Computed values

We ran r2SCAN meta-GGA on the neutral Li vacancy (V_Li) in marcasite LiO2 (Pnnm) and found that its vacancy formation energy of the least electronegative element is 3.75 eV and its net moment change per monovacancy (ΔM_vac) is 0.01 μB.